DFT results

compound, space group, functional, average energy of a set of vacancies [eV]
orthorhombic ScCu5Ga7, Imm2, r2SCAN meta-GGA, 0.09
orthorhombic La3IrSi2, Pnma, r2SCAN meta-GGA, 1.85
orthorhombic Ir3Si4, Pnma, r2SCAN meta-GGA, 1.42
monoclinic Hf4CuSi4, C2/m, r2SCAN meta-GGA, 2.36